{"compound": "Cd1 P1 Sb1 Sn1", "space_group": "I2₁2₁2₁", "method": "HSE06", "computed least direct gap [eV]": 0.38, "computed band gap with spin-orbit coupling [eV]": 0.23, "computed least direct gap with spin-orbit coupling [eV]": 0.23}
{"compound": "KV3Si2O9", "space_group": "P63/mmc", "method": "r2SCAN+U", "nearest neighbours (Si–O) [Å]": 1.63, "nearest neighbours (V–O) [Å]": 1.92, "nearest neighbours (K–O) [Å]": 2.76}
{"compound": "Al1 B4 Hf1", "space_group": "P6/mmm", "method": "r²SCAN", "states at the Fermi level [per eV per atom]": 0.21}
{"compound": "Pr10C4Br15", "space_group": "P-1", "method": "r2SCAN+rVV10", "elastic constant (C11) [GPa]": 66.5, "elastic constant (C12) [GPa]": 14.2, "elastic constant (C13) [GPa]": 10.0, "elastic constant (C22) [GPa]": 46.1, "elastic constant (C23) [GPa]": 26.2, "elastic constant (C33) [GPa]": 46.7}
{"compound": "Br3 H2 I1 Y2", "space_group": "P3m1", "method": "r2SCAN shifted to the HSE06 gap with spin–orbit coupling", "onset of direct absorption at 1 per μm [eV]": 3.97, "computed onset above band gap [eV]": 0.22, "onset of direct absorption at 10 per μm [eV]": 4.29, "direct absorption at 589 nm [per μm]": 0.00, "efficiency of an ideal solar cell 0.5 μm thick by direct absorption [%]": 0.1}
{"compound": "Sc3Ag2", "space_group": "I4/mmm", "method": "r²SCAN", "mean Bader charge (Sc) [e]": 1.21, "mean Bader charge (Ag) [e]": -1.69}
{"compound": "Co2 Ge1 O3", "space_group": "P1̄", "method": "r2SCAN+U", "elastic constant (C24) [GPa]": -1.9, "elastic constant (C25) [GPa]": -7.5, "elastic constant (C26) [GPa]": 4.8, "elastic constant (C34) [GPa]": 8.9, "elastic constant (C35) [GPa]": -14.5, "elastic constant (C36) [GPa]": 4.5}
{"compound": "Ge2 Ir1 Ni1", "space_group": "P2₁/m", "method": "r²SCAN", "states at Fermi level with spin-orbit coupling [per eV per atom]": 0.22}
{"compound": "As2 La1 O8 Sc1", "space_group": "P3̄m1", "method": "r²SCAN", "field gradient Vzz (La) [×10²¹ V/m²]": -24.1, "field gradient's asymmetry (La)": 0.00, "quadrupole coupling size (La) [MHz]": 120, "highest NQR line (La) [MHz]": 25.7, "field gradient Vzz (Sc) [×10²¹ V/m²]": -2.87, "field gradient's asymmetry (Sc)": 0.00}
{"compound": "C₂₈H₁₂F₄I₂N₂", "space_group": "P1̄", "method": "HSE06", "computed least direct gap [eV]": 2.53, "computed band gap with spin-orbit coupling [eV]": 2.47, "computed least direct gap with spin-orbit coupling [eV]": 2.48}
{"compound": "Mg1 Mn4 O8", "space_group": "Imm2", "method": "r2SCAN+U", "mean electron effective mass [m_e]": 0.94}
{"compound": "Cl6 Cr1 K1 Sc1", "space_group": "C2/c", "method": "r2SCAN+U+rVV10 shifted to the HSE06 gap", "refractive index at long wavelengths": 1.70, "electronic permittivity": 2.88, "refractive index at 589 nm": 1.73, "birefringence at long wavelengths": 0.049, "birefringence at 589 nm": 0.057, "Abbe number": 34}
{"compound": "Ca1 O5 Ti2", "space_group": "Cmcm", "method": "r²SCAN", "energy above hull [meV/atom]": 108, "cohesive energy [eV/atom]": 6.51, "density [g/cm³]": 3.02}
{"compound": "Se2 Si1 Te1 Y4", "space_group": "P2/m", "method": "r2SCAN+rVV10", "volume [Å³/atom]": 25.5}
{"compound": "Mo2 O8 U1", "space_group": "Pban", "method": "r2SCAN+U shifted to the HSE06 gap", "computed onset above band gap [eV]": 0.14, "onset of direct absorption at 10 per μm [eV]": 1.39, "direct absorption at 589 nm [per μm]": 24, "efficiency of an ideal solar cell 0.5 μm thick by direct absorption [%]": 29.2}
{"compound": "As1 Ca1 O5 V1", "space_group": "P2₁", "method": "r²SCAN", "mean electron effective mass [m_e]": 1.70}